Formula  Symmetry  System  Method  Remark  Result  lab value
AgSnMnTe3  -  (001) film, about 9 Å thick (on the ordered crystal's own axes), with S for the outermost Te  HSE06  -  magnetization M 0.67 Bohr magnetons per atom  -
tetragonal Nb$_{4}$N$_{5}$  I4/m  substitutional Na impurity at the Nb site (NaNb), Na doping level: 6.25%  r2SCAN  -  DOS near E$_{F}$ (about ±0.4 eV) 0.183 states/eV per atom  -
monoclinic lanthanum metaborate  C2/c  substitutional Se impurity at the O site (SeO) (site 1 of 3), 1 out of 36  r2SCAN+D4  doubtful: the cell isn't fully relaxed  energy of substitution 5.89 eV  -
monoclinic Al$_{6}$P$_{5}$Sb  C2  (100) facet, 17.7-Å-thick slab  r2SCAN  -  electron affinity 4.37 eV  -
Li2PtH6  Fm-3m  Fe substituting for Pt, 1 in 8  HSE06  -  calculated HOMO-LUMO gap 3.378 eV; total spin magnetic moment of the cell 2 μ_B; largest on-site spin moment 2.194 μ_B  -
Cd3HgS2Se2  R3m  (11-20) surface, 10.5 Å film  N12  -  E$_{vac}$ − E$_{VBM}$ 5.51 eV  -
RuPtCoAl3  P4mm  -  PBEsol  -  magnetization M 0.04 Bohr magnetons per atom  -
MgLa2Zn  P4/mmm  (110) surface, 10.7 Å film  r2SCAN+SOC  -  calculated band-gap energy 0.00 eV  -
rhombohedral AgCu$_{2}$Al$_{4}$  R-3m  -  PBEsol  -  average volume per atom 14.7 A^3/atom  -
W2Ru6Si3Ge  I4mm  -  r2SCAN  -  average volume per atom 13.3 A^3/atom  -
orthorhombic zinc selenide  C222  -  mBJ  -  strong optical absorption onset E$_{onset}$ at 10 μm⁻¹ 3.651 eV; reflectivity at 589 nm 23.69 %; n at 589 nm 2.897; k at 589 nm 0.014; n at 193 nm 2.018; k at 193 nm 2.399  ZnSe (F-43m): refractive index = 2.4 (at 2500 nm)
cubic Y$_{4}$AsSe$_{3}$  Pm-3m  neutral As vacancy defect (VAs), 32-atom simulation cell  HISS  -  DOS near E$_{F}$ (about ±0.4 eV) 0.429 states/eV per atom  -
Sc5Si3  P63/mcm  Bi substituting for Sc (8-fold site), 10% Bi  r2SCAN  -  DOS near E$_{F}$ (about ±0.4 eV) 0.636 states/eV per atom  -
orthorhombic Sc$_{2}$CuAuGa$_{2}$  Pmc2$_{1}$  -  PBEsol  -  E$_{f}$ -0.67 eV per atom  -
monoclinic Na$_{4}$AgCuP$_{2}$  C2/m  substitutional Hg impurity at the Cu site (HgCu), 1 out of 4  HSE06  -  calculated widest gap in the density of states around E$_{F}$ 0.876 eV; calculated HOMO-LUMO gap 0.000 eV  -
tetragonal Mn$_{2}$Pt$_{9}$Sn  P4/mmm  substitutional vanadium impurity at the Mn site, 1 out of 4  PBEsol+DMFT  -  highest long-lived on-site d-electron moment in the paramagnetic (PM) phase 4.031 μ_B; max. d-shell μ$_{inst}$ 4.121 μ_B  -
trigonal Ba$_{2}$SeH$_{2}$  P-3m1  (10-11) facet, 10.4-Å-thick slab  HSE06  -  calculated minimum direct energy gap 2.860 eV  -
tetragonal Rh$_{5}$Pt$_{2}$  I4/mmm  -  PBEsol  -  C$_{33}$ 438.7 GPa; C$_{44}$ 152.6 GPa; ν$_{VRH}$ 0.294; polycrystalline longitudinal sound velocity 5.592 km s⁻¹; isotropic aggregate V$_{S}$ 3.021 km s⁻¹; Debye temperature derived from elastic moduli 417.1 K  -
rhombohedral Hf$_{8}$AlGa$_{3}$N$_{4}$  R-3m  -  PBEsol  -  DOS near E$_{F}$ (about ±0.4 eV) 0.331 states/eV per atom; E$_{mix}$ (ref. Hf$_{2}$GaN and Hf$_{2}$AlN, both R-3m) 3.350 meV per atom  -
monoclinic rubidium tin trichloride  P2$_{1}$/m  (100) facet, 22.0-Å-thick slab  PBEsol  -  calculated minimum direct energy gap 3.033 eV  -
Hf4CrN4  I4/m  -  SevenNet-l3i5 (machine-learned potential)  -  E$_{f}$ -1.32 eV per atom  -
orthorhombic CsRbCdPb  Ama2  -  PBEsol  -  E$_{mix}$ (ref. Cs$_{2}$CdPb and Rb$_{2}$CdPb, both Cmcm) 1.926 meV per atom  -
MgScHfFe  P4mm  neutral Mg vacancy, 32-atom cell  PBEsol  -  DOS near E$_{F}$ (about ±0.4 eV) 0.851 states/eV per atom; spin polarization P close to the Fermi level 4.92 %; total spin magnetic moment of the cell 1.117 μ_B; largest on-site spin moment 0.197 μ_B  -
hexagonal Ti$_{2}$Si  P6$_{3}$/mmc  -  r2SCAN  -  average volume per atom 15.0 A^3/atom  -